First-principles data

formula	symmetry	case	theory	result
wurtzite GaN	P6₃mc	Fe–Be complex (Fe_{Ga}–Beᵢ), charge +2, spin 5/2, about Cs symmetry	DD-PBE0 on HSE06 geometries	total beryllium spin population 0.02 electrons; total iron spin population 4.08 electrons; total gallium spin population 0.11 electrons; total nitrogen spin population 0.80 electrons
beta-Ga₂O₃	-	Be–Cl complex (Be_{Ga}–Cl_{O}), charge +1, spin 1/2, on the Ga site with 4 O at a mean 1.84 Å and the O site with 3 Ga at a mean 1.91 Å, about C1 symmetry	r²SCAN on HSE06 geometries	total beryllium spin population -0.01 electrons; total chlorine spin population 0.03 electrons; total gallium spin population -0.02 electrons; total oxygen spin population 1.00 electrons
C	Fd-3m	Be on C's site next to N on C's site, charge 0, spin 1/2, about Cs symmetry	HSE06 hybrid DFT	total beryllium spin population 0.12 electrons; total carbon spin population 0.88 electrons; total nitrogen spin population 0.00 electrons
4H-SiC	P6₃mc	Be–Ge complex (Be_{Si}–Ge_{Si}), 4H polytype, charge -1, spin 1/2, on the hexagonal site of Si and the hexagonal site of Si, about C1 symmetry	r²SCAN on HSE06 geometries	total beryllium spin population 0.05 electrons; total carbon spin population 0.92 electrons; total germanium spin population 0.01 electrons; total silicon spin population 0.03 electrons